Calculated properties

We ran r2SCAN on the (21-31) surface of Al3EuPd2 [No. 191] and found that its surface energy γ is 1.3 J/m^2.
We ran r2SCAN on the (11-21) surface of TiCoGa [P-62m] and found that its r2SCAN molecular adsorption energy of H2O is -1.02 eV.
When ordered In0.125Ga0.875As [No. 216] is calculated with HSE06, the hole Fermi surface complexity factor (HSE06) is 2.0, the smallest eigenvalue of the HSE06 hole effective mass tensor is 0.41 m_e, the HSE06-calculated hole mass mh along the highest-mass direction is 0.41 m_e, the smallest HSE06 direct gap between the top two valence bands near the band edge is 0.00 eV, the assured valence-band Fermi surface complexity factor Nv*K* from HSE06 is 2.0 and the assured hole density-of-states effective mass (HSE06) is 0.64 m_e.
We ran B3LYP on tetragonal PbTiO3 [P4mm] and found that its total magnetic moment per atom is 0.0 μ_B/atom.
When Se5SiTh5 [No. 12] is calculated with r2SCAN, the modulus of rigidity is 36 GPa and the Young's modulus (Y) is 94 GPa.
We ran r2SCAN on the (001) surface of GaGeZr [No. 141] and found that its electron work function is 4.0 eV.
We ran r²SCAN+U on interstitial F (F_i) in Ca2FeNb3Nd2O14 [No. 13] (remark: with one O atom pushed out of its site, with the framework broken) and found that its Eb of one added F atom is 0.83 eV.
We ran r²SCAN+rVV10 on the (010) surface of Cu2HgSSiTe3 [No. 8] and found that its surface energy γ is 0.6 J/m^2.
We ran DD-RSH-CAM with spin-orbit coupling on Hf3O8Si [No. 215] and found that its calculated band gap Eg is 7.2 eV.
We ran r2SCAN on Co3GaMn2 [No. 65] and found that its maximum local magnetic moment is 3.03 μB, its saturation magnetization is 1.42 T, its abs((N_↑ − N_↓)/(N_↑ + N_↓)) at EF is 23 % and its lowest energy among non-FM spin configurations, referenced to FM is 43 meV per magnetic atom.
We ran r2SCAN on Pb15Zr16TaO48 [P1] and found that its maximum local magnetic moment is 0.79 μB, its saturation magnetization is 0.00 T and its lowest energy among non-FM spin configurations, referenced to FM is -1 meV per magnetic atom.
We ran HSE06 on AgBi5Nb4O18 [No. 8] and found that its calculated Eg (direct) is 3.74 eV and its calculated band gap with SOC is 3.27 eV.
We ran r2SCAN on the (103) surface of O13V7 [No. 2] and found that its surface energy γ is 0.8 J/m^2.
We ran RPBE on the (0001) surface of NZr2 [No. 164] (slab: large) and found that its RPBE-calculated adsorption energy E_ads for CO is -2.51 eV.
We ran rev-vdW-DF2 on FeV2Se5 [Cmcm] and found that its ΔEf is -0.6 eV/atom.
When CoCu16S8Se24Sn7Zn8 [No. 1] is calculated with r2SCAN, the bulk modulus B is 67 GPa.